Computed values

## Zn5STe4 (R3m), Ga substituting for Zn (site 2 of 5), 1 in 20
r2SCAN meta-GGA results
remark: doubtful: the moment doesn't fit the electron count, so bands are partly filled on this k-mesh
total spin magnetic moment of the cell: 0.781 Bohr magnetons
largest atomic spin magnetic moment: 0.215 Bohr magnetons

## PdNi₃Pt₄Si₈ (Pm, monoclinic)
RPBE results
ΔE_f: -0.5 eV per atom

## Al₂GaSb₃ (P3m1, trigonal), neutral Ga-on-Al antisite defect (site 2 of 2), simulation box of 24 atoms
GGA-PBEsol results
computed maximum bandgap in the neighbourhood of the Fermi energy: 0.440 eV
computed HOMO-LUMO gap: 0.440 eV

## Ti3GaAl2, (001) film, about 14 Å thick ({101} on the underlying tetragonal axes), with Sn for the outermost Al
rev-vdW-DF2 results
work function Φ: 4.4 eV

## Cd3F2Br4 (I4/mmm), (100) surface, 4.1 Å film
PBE+D4 results
CBM depth below vacuum: 4.9 eV

## CoFe₂Mn₂ (C2/m, monoclinic)
GGA-PBEsol results
computed band-gap energy: 0.0 eV

## GeO₂, (101)-oriented slab, thickness ~7 Å, Se replacing the outermost O atoms
LAK results
CBM depth below vacuum: 4.3 eV

## Ta2C (Fd-3m), (001) surface, 4.4 Å film
MACE-MPA-0 (machine-learned potential) results
surface energy: 2.5 J/m^2

## Sn₂MgO₃ (P2₁/m, monoclinic), (010)-oriented surface, thickness t = 6.0 Å
GGA-PBEsol results
remark: doubtful: it includes the strain energy of another functional's geometry
surface energy: 0.6 J/m^2

## W₂Ta (Fmmm, orthorhombic), (001)-oriented surface, thickness t = 13.5 Å
PW91 results
remark: doubtful: it includes the strain energy of another functional's geometry
surface energy: 3.1 J/m^2

## HgZnTe2 (R3m), (11-20) surface, 4.4 Å film
GGA-PBEsol results
surface energy: 0.2 J/m^2

## Ag, (111)-oriented slab, ~9 Å thick
GGA-PBEsol results
lattice parameter along the a axis: 2.864 Å
avg. NN distance r_NN: 2.848 Å
out-of-plane distance between the outermost atoms: 6.960 Å